Calculated properties

crystal  system  method  remark  result
amorphous SiO2 surface bearing 1.4 free OH groups per square nanometer  etch step (*O)SiF3 + HF(g) + NH3(g) → *OH + NH3(g) + SiF4(g) (HF breaking the last Si-O back bond, with NH3 as the proton's relay; once the site has reacted with 2 HF), initial coordination shell of the reacting Si: 3 F at 1.56, 1.57 and 1.58 Å plus 1 O at 1.59 Å, scissile bond 1.59 Å, supercell area 1.45 nm²  HSE06-D3(BJ)//r2SCAN+rVV10 with a ωB97M-V cluster correction  r2SCAN+rVV10 missed its lab check on barriers; a barrierless path may exist; a higher saddle may lie on the way; one patch of a glass that a learned potential made; one site of one small amorphous model; the saddle covers only a later part of the step; the surface is metastable, as it has a lower form  E_act (measured from the beginning of the reaction pathway) 0.47 eV; TS energy relative to isolated reactants -1.00 eV; effective barrier (largest energy rise from an earlier to a later state along the pathway, including desorption) 1.56 eV
otherwise H-covered Ge(001) with a (2×1) reconstruction  reaction SiH2CH3* + H* → SiH2* + CH4(g) (elimination from an adsorbed fragment; the group's CH3 leaves with the other site's H) at the two atoms of one dimer (Ge-SiH2CH3 and Ge-H), 2.56 nm² surface cell  RPBE//r2SCAN+rVV10  not checked against measurements  kinetic barrier, largest minimum-to-TS energy rise 2.41 eV